Calculated properties

an Os2WNb5(10-10) slab in No. 166 was studied in r2SCAN meta-GGA, where its work function Φ equals 3.93 eV.
The (001) surface of YIrZn in Cmcm was studied in r2SCAN meta-GGA, where its work function Φ equals 3.76 eV.
Within r2SCAN meta-GGA, an Ir10Co8Mn2B(0001) slab in No. 194 is found to have a work function Φ of 4.99 eV.
The (001) surface of Ca2Ta2C3 in C2/m was studied in r2SCAN meta-GGA, where its work function Φ equals 2.75 eV.
Within r2SCAN meta-GGA, a Co2FeTi(103) slab in No. 123 is found to have a work function Φ of 4.27 eV.
Within r2SCAN+rVV10, a CuBaN(112) slab in No. 131 is found to have a work function Φ of 2.85 eV.
Within r2SCAN meta-GGA, an AlRh2Na(210) slab in No. 225 is found to have a work function Φ of 2.02 eV.
Within r2SCAN+rVV10, an Y2C2Te(110) slab in No. 62 is found to have a work function Φ of 3.41 eV.